| Crystal | Case | Functional | Remark | Result |
|---|---|---|---|---|
| HfO2-on-SiO2 dielectric stack on the (001) surface of silicon | Si atom (bonded to 3 O at 1.66 to 1.69 Å and 1 Hf at 2.75 Å; 1.5 Å from the defect's centre; 0.9 Å into the amorphous SiO2 from the SiO2/HfO2 interface nearest the channel's upper face) at an O vacancy (charge 0; 0.5 Å into the amorphous SiO2 from the SiO2/HfO2 interface nearest the channel's upper face) in a stack | r2SCAN ΔSCF on HSE06 geometries | atoms' shifts narrowly missed their lab check; one small model of the interface; the frozen core made Si's shifts 12% too large in test molecules; includes this model's interface dipole | Si 2p binding energy minus its mean over interior atoms of the silicon without the defect 1.67 eV |
| GaN | Sc_{Ga}–Si_{Ga} pair, charge +1, atom: Si with 4 N at 1.75 to 1.79 Å, part of the defect | HSE06 ΔSCF on r2SCAN geometries | such values missed their lab check; the frozen core may make Si's shifts 10 to 20% too large | Si 2p core-level shift with respect to Si_Ga in the +1 charge state -0.08 eV |